With r²SCAN+rVV10, we obtain for ordered Hg₀.₅Cd₀.₅S in P3m1 an energy difference ΔE (non-polar reference minus polar structure) of 80.5 meV/atom.

Calculations on Bi14O16(SO2)(SO4)4 in C2 with r2SCAN meta-GGA yield an energy difference ΔE (non-polar reference minus polar structure) of 61.4 meV/atom.

With r²SCAN+rVV10, we obtain for Sr₂YGaTe₅ in Cmc2₁ an energy difference ΔE (non-polar reference minus polar structure) of 146 meV/atom.

Calculations on Ag₂GeSe₂S in Cmc2₁ with r²SCAN+rVV10 yield an energy difference ΔE (non-polar reference minus polar structure) of 124 meV/atom.

With r²SCAN+rVV10, we obtain for SeS (selenium monosulfide) in C2 an energy difference ΔE (non-polar reference minus polar structure) of 130 meV/atom.

With r2SCAN meta-GGA, we obtain for HPC-bismuth oxide an energy difference ΔE (non-polar reference minus polar structure) of 231 meV/atom.

With r2SCAN meta-GGA, we obtain for SrAlGeH in P3m1 an energy difference ΔE (non-polar reference minus polar structure) of 77.8 meV/atom.

Calculations on Ag₂GeTe₃ in Cmc2₁ with r²SCAN+rVV10 yield an energy difference ΔE (non-polar reference minus polar structure) of 113 meV/atom.

With r²SCAN+rVV10, we obtain for BaCaMgSbP in Cmc21 an energy difference ΔE (non-polar reference minus polar structure) of 63.1 meV/atom.

With r2SCAN meta-GGA, we obtain for NaO3 in Imm2 an energy difference ΔE (non-polar reference minus polar structure) of 661 meV/atom.

Calculations on Bi₃(TeO₆)(BO₃) in P6₃ with r2SCAN meta-GGA yield an energy difference ΔE (non-polar reference minus polar structure) of 540 meV/atom.